Simulation summary

1. low-density a-InGaZnO₄ model with ρ = 5.53 g·cm⁻³, O atom (of a hydroxyl; neighbours Ga at 1.86 Å (which has 4 O), Ga at 1.90 Å (4 O); H at 1.033 Å; 1.03 Å from the defect) at interstitial H (charge +1; as a hydroxyl; nearest metals Ga at 2.3 Å, Ga at 2.3 Å, Zn at 2.5 Å, In at 2.9 Å and In at 3.0 Å), broadening width 1 eV, energies corrected to reproduce the experimental peak in ZnO: r²SCAN with half a core hole (remark: not checked against measurements; a learned potential made the glass; includes a lasting rearrangement of the glass) O K-edge absorption cross section at the 1st of 2 peaks 1.06 Mb, O K-edge XAS peak cross-section (peak 2 of 2) 1.65 Mb